HSE06 + transition-state theory with r2SCAN prefactors run on hydrogen interstitial (H_i) in amorphous SnO2, model 2 (156 atoms/cell) (remark: a learned potential made the glass; the activation energy is too high, to judge by measurements on In-Ga-Zn oxides) finished: log D (base 10, D in cm²/s) for the +1 charge state at 100 °C = -22.4, log D (base 10, D in cm²/s) for the +1 charge state at 200 °C = -17.8, log D (base 10, D in cm²/s) for the +1 charge state at 300 °C = -14.9, log D (base 10, D in cm²/s) for the +1 charge state at 400 °C = -12.8
rev-vdW-DF2 run on *CHCHCCHO + *O → *CHCHCCO + *OH on Rh(100) (remark: this method missed its lab check) finished: activation energy relative to the separately adsorbed reactants = 1.55 eV
PBE0-D3(BJ) on r2SCAN+rVV10 geometries run on amorphous CaMgSi2O6, over 5 cells of 110 atoms (remark: a learned potential made the glass) finished: theoretical Γ-point bandgap (median, with band-tail states) = 6.47 eV
HSE06 on r2SCAN geometries run on a-In–Ga–Zn–O with cation ratio In:Ga:Zn = 4:1:1, hydroxyl's O at interstitial H (charge -1; with two electrons trapped on metals) (remark: such values missed their lab check; a learned potential made the glass; some sites may ionize in a larger cell; some sites aren't minima in HSE06; most sites include a lasting rearrangement of the glass; most sites are probably less stable than at charge +1) finished: mean magnitude of the nuclear quadrupole coupling constant C_Q of ¹⁷O over the 7 sites bonded to 3 In = 5.43 MHz
PBEsol run on amorphous HfO2 with 6.7 OH/nm², band of the umbrella of CH3 bonded to Si (3 modes per cell) at the reacting site after the step O-H* + SiMe3(NMe2) → O-SiMe3* + HNMe2, 1.2 nm² per periodic cell (remark: such values missed their lab check in r2SCAN+rVV10; one small patch, and a learned potential made the glass; the product may have lower forms) finished: intensity-weighted harmonic frequency ΣI_iω_i/ΣI_i = 1205 cm^-1
r2SCAN ΔSCF run on gallium zinc oxide (amorphous, 5 Ga per 1 Zn), Ga atom (with a share of the trapped electrons; neighbours O at 1.86, 1.88 and 1.98 Å; nearest metal Ga at 2.38 Å; 1.7 Å from the defect) at an O vacancy with one H 3.9 Å away (charge -1; as H on metal; the missing O was bonded to 2 Ga and 2 Zn; the metals nearest to the vacant site are Ga at 1.4 Å, Ga at 1.7 Å, Ga at 2.1 Å, Ga at 3.0 Å and Ga at 3.6 Å) (remark: not checked against measurements; a learned potential made the glass; metals trap two of the electrons; without the cell's charged background, about 0.2 eV higher per unit of positive charge) finished: Ga 2p core-level shift (CLS) from the mean Ga binding energy in the pristine film = -0.50 eV
transition-state theory with Eckart tunneling on PBE0-D3(BJ)//ωB97X-D3(BJ) run on gas-phase conversion of Al(CH3)2(OH) to Al(CH3)(OH)2 via protonolysis by H2O with release of CH4 (remark: the same calculation in ωB97M-V missed its lab check on rates; overstated, as the saddle lies below the reactants) finished: log₁₀ of the second-order rate constant (cm³ molecule⁻¹ s⁻¹) in the infinite-pressure limit at 100 °C = -12.0, log₁₀ of the second-order rate constant (cm³ molecule⁻¹ s⁻¹) in the infinite-pressure limit at 200 °C = -12.3, log₁₀ of the second-order rate constant (cm³ molecule⁻¹ s⁻¹) in the infinite-pressure limit at 300 °C = -12.4, log₁₀ of the second-order rate constant (cm³ molecule⁻¹ s⁻¹) in the infinite-pressure limit at 400 °C = -12.5
HSE06-D3(BJ)//r2SCAN+rVV10 with a ωB97M-V cluster correction run on β-Si3N4(0001) surface with 6.0 OH groups and 6.0 NH groups per nm², etch step (*N)Si(OH)3 + H2O(g) + H2O(g) → *NH + H2O(g) + Si(OH)4(g) (H2O breaking the last Si-N back bond, with a second H2O as the proton's relay; once the site has reacted with 2 H2O), A_cell = 1.50 nm² (remark: r2SCAN+rVV10 missed its lab check on barriers; a higher saddle may lie on the way; the reference surface relaxed to a lower form; the surface is metastable, as it has a lower form) finished: forward barrier from the adsorbed state = 2.15 eV, barrier height relative to the separated reactants = 1.04 eV, reverse activation energy relative to the adsorbed products = 2.51 eV
r²SCAN run on antipolar orthorhombic (Pbca) HfO2 with S on 6.25% of the anion sites, stress-free, Hf32O60S4 cell (remark: not checked against measurements) finished: min(a_pc, b_pc, c_pc) = 5.056 Å, intermediate pseudocubic lattice constant = 5.119 Å, maximum pseudocubic lattice parameter = 5.309 Å
PBEsol on r2SCAN geometries run on NbB2 (niobium diboride) in P6/mmm, vacancy-assisted Be migration, substituting for Nb, as a complex with a vacant Nb site (remark: not checked against measurements; activation energies built on it missed their lab check) finished: E_m in the (001) plane = 5.40 eV, upper bound on the migration barrier for three-dimensional diffusion = 7.16 eV, highest saddle-point energy for solute jumps, relative to the most stable solute–vacancy pair = 5.40 eV
r²SCAN run on indium zinc oxide (amorphous, 1 In per 5 Zn), Zn atom (neighbours O at 1.87, 1.92, 2.11 and 2.17 Å; nearest metal Zn at 3.07 Å; 2.75 Å from the defect) at interstitial H (charge +1; as a hydroxyl; nearest metals Zn at 2.3 Å, Zn at 2.4 Å, Zn at 2.8 Å, Zn at 2.8 Å and Zn at 2.8 Å) (remark: not checked against measurements; a learned potential made the glass; without the cell's charged background, about 0.2 eV higher per unit of positive charge; with the core hole its sign may differ) finished: initial-state Zn 1s core-level binding energy shift relative to the Zn average in the defect-free film = 0.53 eV, ΔE_B(Zn 1s, initial state) with respect to the same site in the defect-free cell = 0.35 eV
PBEsol on HSE06 geometries run on wurtzite AlN in P63mc, Be on Al's site next to Sc on Al's site, charge +1, spin 1, about C1 symmetry, nucleus: Al with 4 N at 1.85 to 1.94 Å, 3.81 Å from the atom with the most spin (remark: not a gapped ground state in this method; the isotropic part lacks core polarization) finished: ²⁷Al Fermi contact coupling A_iso = -7.77 MHz, ²⁷Al anisotropic hyperfine constant b (A∥ = a + 2b) = 0.48 MHz
harmonic transition-state theory on RPBE//rev-vdW-DF2 run on NH2 + O → NH + OH reaction with all species adsorbed on Si/Ti-terminated Ti5Si3(0001) (remark: the program warned about an electronic state; an adsorbed atom has sunk below the surface; a much lower path may exist) finished: log10 of the forward rate coefficient in s⁻¹ per surface site at 200 °C, for unit coverages of the reactants = -10.5, log10 of the forward rate coefficient in s⁻¹ per surface site at 300 °C, for unit coverages of the reactants = -6.5, log10 of the forward rate coefficient in s⁻¹ per surface site at 400 °C, for unit coverages of the reactants = -3.6
B3LYP-D4/C-PCM run on second transition state in the aqueous cleavage of the Si-C bond of Si(OH)3-CH2SiH3 (a cluster model of SiC or SiCO) by water, 6 further explicit waters, in pure water, associative path; at this point: Si-C breaks and 2 H transfers finished: distance between the central Si and the leaving C = 2.826 Å, imag. freq. (abs. value) = 260 cm^-1
transition-state theory on RPBE with PBEsol's prefactor run on isolated Ag adatom on Zr(0001) (remark: the same calculation in r2SCAN+rVV10 missed its lab check on barriers; the program warned about an electronic state; the slab's magnetism may be an artefact; only a scale, as the barrier is under 3 kT) finished: hop frequency per pathway in the easiest direction at 25 °C = 1.2e+11 s⁻¹, hop frequency per pathway in the easiest direction at 100 °C = 2e+11 s⁻¹, hop frequency per pathway in the easiest direction at 250 °C = 3.4e+11 s⁻¹, hop frequency per pathway in the easiest direction at 400 °C = 4.7e+11 s⁻¹
DD-PBE0 on HSE06 geometries run on α-Al2O3 in R-3c, Mg on Al's site next to Zn on Al's site, charge -1, spin 1/2, about C1 symmetry, nucleus: O with 3 Al at 1.83 to 1.94 Å and 1 Zn at 1.92 Å, 3.92 Å from the atom with the most spin (remark: HSE06, which gave the structure, may spread the hole too far) finished: isotropic part of the ¹⁷O hyperfine tensor = -13.5 MHz, ¹⁷O dipolar hyperfine coupling T (A∥ = a_iso + 2T) = -8.41 MHz, eQV_zz/h at the ¹⁷O nucleus = 2.39 MHz, local spin population from Voronoi analysis = 0.046 electrons